Calculated properties

## Ba-Ag-In compound Ba2Ag3In in Cm
r2SCAN results
indium electric field gradient (Vzz): 7.17 ×10²¹ V/m²
asymmetry parameter of the electric field gradient at In: 0.07
unsigned quadrupole coupling constant (QCC) of In: 134 MHz
maximum indium nuclear quadrupole resonance (NQR) frequency: 22.3 MHz

## InSbS4 in P2/m
r2SCAN+rVV10 results
indium electric field gradient (Vzz): 3.81 ×10²¹ V/m²
asymmetry parameter of the electric field gradient at In: 0.17
unsigned quadrupole coupling constant (QCC) of In: 71.2 MHz
maximum indium nuclear quadrupole resonance (NQR) frequency: 11.8 MHz
antimony electric field gradient (Vzz): -6.42 ×10²¹ V/m²
asymmetry parameter of the electric field gradient at Sb: 0.15

## Sr3(SeO3)2Cl2 in C2
r2SCAN results
selenium electric field gradient (Vzz): -35.9 ×10²¹ V/m²
asymmetry parameter of the electric field gradient at Se: 0.12
chlorine electric field gradient (Vzz): -2.38 ×10²¹ V/m²
asymmetry parameter of the electric field gradient at Cl: 0.71
unsigned quadrupole coupling constant (QCC) of Cl: 4.70 MHz
maximum chlorine nuclear quadrupole resonance (NQR) frequency: 2.54 MHz

## strontium thallium nitride Sr4Tl2N in I41/amd
r2SCAN results
thallium electric field gradient (Vzz): -15.2 ×10²¹ V/m²
asymmetry parameter of the electric field gradient at Tl: 0.18
nitrogen electric field gradient (Vzz): -0.64 ×10²¹ V/m²
asymmetry parameter of the electric field gradient at N: 0.00
unsigned quadrupole coupling constant (QCC) of N: 0.318 MHz
maximum nitrogen nuclear quadrupole resonance (NQR) frequency: 0.239 MHz

## Am(BH4)2 in Fdd2
r2SCAN results
boron electric field gradient (Vzz): -0.42 ×10²¹ V/m²
asymmetry parameter of the electric field gradient at B: 0.68
unsigned quadrupole coupling constant (QCC) of B: 0.413 MHz
maximum boron nuclear quadrupole resonance (NQR) frequency: 0.222 MHz

## rubidium scandium bismuth sulfide Rb2Sc2Bi2S in I4/mmm
r2SCAN+rVV10 results
sulfur electric field gradient (Vzz): -0.94 ×10²¹ V/m²
asymmetry parameter of the electric field gradient at S: 0.00
unsigned quadrupole coupling constant (QCC) of S: 1.58 MHz
maximum sulfur nuclear quadrupole resonance (NQR) frequency: 0.792 MHz

## La-Rh-In compound La2RhIn in Cmcm
r2SCAN results
lanthanum electric field gradient (Vzz): -6.43 ×10²¹ V/m²
asymmetry parameter of the electric field gradient at La: 0.79
unsigned quadrupole coupling constant (QCC) of La: 32.0 MHz
maximum lanthanum nuclear quadrupole resonance (NQR) frequency: 6.40 MHz
rhodium electric field gradient (Vzz): -21.3 ×10²¹ V/m²
asymmetry parameter of the electric field gradient at Rh: 0.04

## francium rubidium fluoride Fr5Rb3F8 in R-3m
r2SCAN results
rubidium electric field gradient (Vzz): 2.04 ×10²¹ V/m²
asymmetry parameter of the electric field gradient at Rb: 0.87
unsigned quadrupole coupling constant (QCC) of Rb: 6.59 MHz
maximum rubidium nuclear quadrupole resonance (NQR) frequency: 3.69 MHz